Formula; Space group; System; Functional; Computed band gap [eV]
hexagonal H6NaRb5; P-62m; -; RS-DDH; 5.04
trigonal MoNbSe3Te; P3m1; -3% biaxial strain in the (0001) plane, other dimensions held; r2SCAN+D3(BJ); 0.00
tetragonal As4Pd4Zr3; I-42m; -; HISS; 0.75
tetragonal HfNTi; P4/nmm; -; PBEsol+DMFT; 0.00
CaMg2P2O8; P-3; -; DD-RSH-CAM; 9.81
tetragonal Pd2PtZr; P4/mmm; -; HSEsol+SOC; 0.00
BaPt2Li4; I4/mmm; on the lattice of BaPt2Au4; mBEEF; 0.00
cubic NbO6ScSr2; Fm-3m; on the lattice of Ba2ScNbO6; HSE06; 4.22